[r2SCAN meta-GGA] zirconium tungsten oxide ZrW2O8 in Pmn21: C11 = 127 GPa, C12 = 63.7 GPa, C13 = 48.4 GPa, C22 = 93.0 GPa, C23 = 52.8 GPa, C33 = 136 GPa
[r2SCAN meta-GGA] K4As2O5 in Cm: As–O nearest-neighbor distance = 1.73 angstrom, K–O nearest-neighbor distance = 2.59 angstrom
[r²SCAN+rVV10] LuSe2Br2 in P-1: CBM effective mass = 4.80 m_0
[HSE06 hybrid DFT] cesium titanium selenide CsTiSe3 in P-1: calculated min. direct gap = 1.65 eV, calculated SOC-corrected band gap = 1.52 eV
[r2SCAN meta-GGA] La2LuRhO6 in P21/c: electron effective mass for density of states calculations = 1.6 m_0, N_c at 300 K = 5.1e+19 cm⁻³, energy difference between the first and second conduction bands = 0.00 eV, hole effective mass m_p* = 2.9 m_0, hole density-of-states effective mass = 2.7 m_0, effective valence band density of states (300 K) = 1.1e+20 cm⁻³
[r2SCAN meta-GGA] LaAu3Ga2 in C2/m: DOS at E_F with SOC = 0.43 per eV per atom
[HSE06 hybrid DFT] NaTl2AsF6 in Fm-3m: calculated min. direct gap = 4.92 eV, calculated SOC-corrected band gap = 4.64 eV, calculated minimum vertical band gap in the presence of SOC = 4.68 eV
[r²SCAN+U] copper cobalt oxide Cu3Co9O16 in Cm: volume per atom = 9.4 Å3/atom